Simulation summary

Q: What does HSE06, as a correction to r2SCAN give for the (001) surface of Ruddlesden-Popper Sr2TiO4 (space group I4/mmm)?
A: The electron affinity (EA) from the HSE06 hybrid functional is 1.22 eV and the IP (HSE06) is 4.74 eV.

Q: What does DFT-r2SCAN give for the W2GaC(10-10) surface (space group P6_3/mmc)?
A: The E_surf is 1.60 J m-2.

Q: What does DFT-r2SCAN give for neutral Va_Ba in orthorhombic Ba2In2O5 (remark: unsure)?
A: The M_tot(with vacancy) − M_tot(pristine) is 0.00 μB.

Q: What does r2SCAN+U give for CuFeO(PO4) (space group Pnma)?
A: The compression modulus is 153 GPa.

Q: What does DFT-r2SCAN give for a single antimony impurity atom in HfRhGe2 (space group Pbam)?
A: The enthalpy of dissolution per Sb atom is 0.55 eV, the ΔH_sol(Sb) at saturation is 0.92 eV, the relaxation volume of the Sb solute is 6.7 Å³ and the solution enthalpy difference (at saturation minus from the element) is 0.37 eV.

Q: What does r2SCAN+rVV10 give for the Al4SnC4(10-10) surface (space group P6_3mc) (remark: a learned potential puts a cut that couldn't be used 0.39 J/m² lower)?
A: The depth of the conduction band minimum below the vacuum level in semilocal DFT is 3.62 eV and the IE (semilocal DFT) is 4.60 eV.

Task: estimate the DFT-r2SCAN result for Ce2RhGe3 (space group Pmm2).
Answer: enthalpy of formation -0.86 eV/atom

Task: estimate the DFT-r2SCAN result for the PrRhIn2(112) surface (space group Cmcm).
Answer: E_surf 0.99 J m-2